Calculated properties

Formula; Space group; System; Method; Remark; Result
Ir(111), with a quarter layer of O in fcc hollows (2×2); -; "band of the skeletal bend at C bonded to three C and Ru (mixed with the skeletal bend at CH2 bonded to two C; the highest in wavenumber of 4 such; one mode per cell) at the reacting site after the step Ru(EtCp)2 → C14H17Ru* + H* (Ru(EtCp)2 dissociates at a C-H bond of an ethyl's CH3), 1.0 nm² cell"; r²SCAN+rVV10; "such values missed their lab check in r2SCAN+rVV10; the product may have lower forms"; "harmonic vibrational frequency 734 cm-1; harmonic vibrational frequency upon H-to-D isotopic substitution 648 cm-1"
monoclinic HfO2; P21/c, #14; N interstitial defect, μi = μi(pure element) for every species; HSE06 hybrid DFT; "a lower state may be missing; not checked against measurements"; defect formation energy at the valence band maximum (q = +2) 0.37 eV
normal spinel MgAl2O4; -; vanadium dopant on an Al site; HSE06 hybrid DFT; -; "minimum V–O interatomic distance in charge state +2 1.86 Å; V dopant offset from the lattice site at q = +2 0.00 Å; minimum V–O interatomic distance in charge state +1 1.90 Å; V dopant offset from the lattice site at q = +1 0.00 Å; minimum V–O interatomic distance in charge state 0 1.99 Å; V dopant offset from the lattice site at q = 0 0.00 Å"
a-In–Ga–Zn–O with cation ratio In:Ga:Zn = 2:3:1; -; "Ga atom (neighbours O at 1.75, 1.78 and 1.83 Å; nearest metal Ga at 3.16 Å; 2.06 Å from the defect) at an O vacancy (charge +2; the missing O was bonded to 2 In and 1 Ga; nearest metals In at 1.7 Å, Ga at 2.1 Å, In at 2.5 Å, Ga at 2.8 Å and Zn at 3.0 Å)"; LAK on r²SCAN geometries; "such values missed their lab check; a learned potential made the glass; includes a lasting rearrangement of the glass"; "C_Q(⁷¹Ga) 63.2 MHz; EFG tensor asymmetry 0.26"
a-Al2O3/a-InGa3Zn2O8 stack; -; "O atom (bonded to 2 Ga at 1.82 to 2.10 Å, 1 Zn at 2.01 Å and 1 In at 2.24 Å; 4.6 Å from the defect's centre; 4.6 Å into the amorphous InGa3Zn2O8 from the interface) at an O vacancy (charge +2; 6.5 Å into the amorphous InGa3Zn2O8 from the interface) in a stack"; HSE06 ΔSCF; "atoms' shifts narrowly missed their lab check; one small model of the interface; includes a wider rearrangement of the stack; atoms move off their sites"; ΔBE (O 1s, same atom, with defect minus without) 0.86 eV
OH/NH-terminated β-Si3N4(0001) with 6.0 OH nm⁻² and 6.0 NH nm⁻²; -; "C atom (bonded to H, 2 C and Mg; one of 10 alike) of intact adsorbed MgCp2, adsorbate coverage of 0.67 per nm²"; HSE06 ΔSCF on r²SCAN+rVV10 geometries; "its lab check passed, but had no case like this; the surface is metastable, as it has a lower form"; EB(C 1s) (adsorbate-free surface E_vac = 0, calibrated to one experimental line) 288.91 eV
RuTi; Pm-3m, #221; Cr dopant on a Ti site, rich limits from the elemental reference phases or the onset of spontaneous vacancy formation, neglecting secondary compound phases; RPBE on r²SCAN geometries; not checked against measurements; "dissolution energy of Cr from bulk Cr (Ru-rich) 0.43 eV; dissolution energy of Cr from bulk Cr (Ti-rich) 1.92 eV"
α-cristobalite SiO2(101) slab bearing 4.9 single silanols (≡Si-OH) per square nanometer of surface; -; band of the O-H stretch of hydrogen-bonded OH bonded to Si (2 modes per cell) at the reacting site after the step O-MoCl4* + N2H4 → O-MoCl3(NHNH2)* + HCl (earlier: MoCl5 binds at O-H and loses Cl as HCl), cell area 1.6 nm²; rev-vdW-DF2; the product may have lower forms; mean bond length ⟨r⟩ of the stretching bonds 0.985 Å
cluster of 4 Re atoms on a MoTe2 monolayer; -; most stable configuration found, no reaction with the surface; r²SCAN+rVV10; "this method missed its lab check; rests on an intact structure that is metastable against reacting with the surface"; "per-atom energy with the bulk metal as zero 3.90 eV; energy released per atom on forming the adsorbed cluster from free gas-phase atoms (positive if exothermic) 4.06 eV; fragmentation energy, N → 2 + 2 atoms, both fragments adsorbed 4.85 eV"
rutile SnO2; P42/mnm; In on Sn's site next to Nb on Sn's site, charge +1, spin 1/2, about Cs symmetry, nucleus: Sn with 6 O at 2.01 to 2.18 Å, 2.18 Å from the atom with the most spin; HSE06 hybrid DFT; -; "N↑ − N↓ in the atom's Voronoi cell -0.006 electrons; l = 0 projected spin population in the atom's PAW sphere -0.003 electrons; PAW-sphere p spin population of the atom -0.006 electrons; d-projected spin magnetization within the atom's PAW sphere -0.003 electrons; f component of the site's PAW-sphere spin magnetisation 0.001 electrons"
SiBr4/m-ZrO2(-111) (clean surface); -; coverage 0.75 per nm², reacted: split into SiBr3 (on O and Zr) and Br (on Zr), 1 Br-Si bond opened; RPBE-D3//r²SCAN+rVV10; "not checked against measurements; other products may be lower"; energy change on reactive adsorption of the gas-phase molecule (negative if exothermic) -2.48 eV
wurtzite AlN; P63mc; Sc on Al's site next to interstitial N, charge +2, spin 1/2, about Cs symmetry, nucleus: N with 1 N at 1.18 Å, 1 Al at 1.93 Å and 1 Sc at 2.34 Å, part of the defect and with the most spin, mean of 2 alike; r²SCAN on HSE06 geometries; -; "¹⁴N quadrupole coupling constant e²qQ/h 4.63 MHz; N↑ − N↓ in the atom's Voronoi cell 0.391 electrons"
reactant-side complex (gas-phase protolysis, AlF3 + HBr → AlBrF2 + HF); -; spin multiplicity 1; PBE0-D3(BJ)//ωB97X-D3(BJ); not checked against measurements; relative enthalpy at 298 K (vs. separated reactants) -47.2 kJ/mol
uncovered (110) face of tantalum; -; "C atom (in CH3; bonded to 3 H, and to 3 Ta of the surface; one of 2 alike) of reacted GaMe3 (split into CH3Ga (on Ta) and 2 × CH3 (on Ta)), adsorbate coverage of 0.81 per nm²"; RPBE ΔSCF on r²SCAN+rVV10 geometries; "its lab check passed, but had no case like this; other products may be lower"; C 1s binding energy (referenced to the Fermi level, calibrated to one measured line) 284.32 eV
atomic C on the Si/Ti-terminated C54-TiSi2(131) surface; -; Miller indices for a < b < c, carbon at 1.4 atoms/nm², most favourable site; rev-vdW-DF2; -; "maximum host-atom displacement 0.91 Å; elastic strain energy stored in the host lattice 0.72 eV"
otherwise H-passivated 4H-SiC(0001) surface with bilayer-high steps; -; "reaction SiH3* + H* → SiH2* + H2(g) (elimination from an adsorbed fragment; the group's H leaves with the other site's H) at an atom of a step's edge and a top atom bonded to it (C-SiH3 and Si-H), 2.62 nm² surface cell"; transition-state theory on RPBE//r²SCAN+rVV10; not checked against measurements; "log10(k/s⁻¹) from the start of the reaction path at 1100 °C 3.0; log10(k/s⁻¹) from the start of the reaction path at 1350 °C 4.7; log10(k/s⁻¹) from the start of the reaction path at 1600 °C 5.9"
reaction Rh(C2H4)2(acac)* → Rh(C2H4)2* + acac* on Rh(211) precovered with 5.6 Al per nm²; -; 1.78 nm² cell, acac: acetylacetonate; optB88-vdW//rev-vdW-DF2; the same calculation in rev-vdW-DF2 missed its lab check on clean surfaces' barriers; apparent activation energy relative to the gas-phase reactant -2.72 eV
the aqueous cleavage of the Ge-O bond of Ge(OH)3-OSiH3 (a cluster model of SiGe's oxide) by water; -; 1 further explicit water, in pure water, associative path; ωB97M-V/C-PCM//B3LYP-D4; this method missed its lab check; "Gibbs free energy of the reactant complex relative to the separated reactants at 25 °C 17.4 kJ/mol; free energy of the adduct intermediate relative to the isolated reactants at 25 °C 23.8 kJ/mol; ΔG_TS2 (Ge-O breaking + 2 H transfers, T = 25 °C, relative to the free reactants) 79.0 kJ/mol; relative free energy of the product complex (PC) at 25 °C, with the sum of the isolated reactants set to zero 27.6 kJ/mol"
InP; F-43m, #216; ordered alloy with antimony at a site fraction x = 1/8 on the phosphorus sublattice, charge-neutral In8P7Sb cell with F-43m symmetry, sheared on the (111) plane in the [11-2] direction, remaining stresses relaxed to zero; r2SCAN meta-GGA; -; "volume strain εV under 1.4% applied shear strain 0.0 %; volume strain εV under 3.5% applied shear strain 0.0 %; volume strain εV under 7% applied shear strain -0.1 %; volume strain εV under 10.5% applied shear strain -0.3 %; volume strain εV under 14% applied shear strain -0.6 %; volume strain εV under 17.5% applied shear strain -1.0 %"
amorphous Ga2O3; -; "Ga atom (bonded to 4 O; 3.07 Å from the defect) at an O vacancy holding one H (charge +1; as H on metal; the missing O was bonded to 3 Ga; nearest metals Ga at 2.0 Å, Ga at 2.0 Å, Ga at 2.2 Å, Ga at 3.1 Å and Ga at 3.3 Å)"; HSE06 on r²SCAN geometries; "such values missed their lab check; a learned potential made the glass"; C_Q(⁷¹Ga) -19.9 MHz
C-type Y2O3; -; Ti dopant on an Y site, Y site surrounded by 6 O atoms averaging 2.28 Å away, m_tot(q = 0) = 1 μB, m_tot(q = -1) = 2 μB; r²SCAN + one-dimensional multiphonon theory with HSE06 coupling; "from an extrapolated curve; other routes probably dominate; such values missed their lab check badly, and real capture can be far faster"; σn (direct multiphonon, 300 K, q = 0) 1.6e-20 cm²
the reactant complex of the gas-phase protolysis Pt(NH2)F5 + NH3 → Pt(NH2)2F4 + HF; -; triplet; r²SCAN-D4//ωB97X-D3(BJ); "not checked against measurements; strong spin-orbit coupling is left out"; relative enthalpy at 298 K (vs. separated reactants) -91.6 kJ/mol
unpassivated Ni(111) surface; -; reaction ZnEt2 → ZnEt* + Et* (dissociative adsorption), 0.83 nm² surface cell; r²SCAN+rVV10; not checked against measurements; "reaction energy relative to the separated reactants -2.22 eV; energy of reaction from isolated reactants to product, at the best site identified -2.33 eV"
vertical heterostructure of one PtS2 monolayer on one polar α-In2Se3-type Ga2Te3 monolayer; -; (2×2)/(√3×√3)R30° supercell, polar layer strained to match, polarization pointing away from PtS2 on its octahedral side; optB86b-vdW; "not checked against measurements; rough, as the gap is nearly or fully closed; sensitive to the choice of valence shells"; "interlayer binding energy Eb 18.22 meV/Å²; interlayer spacing d (between the facing atomic planes) 3.310 Å"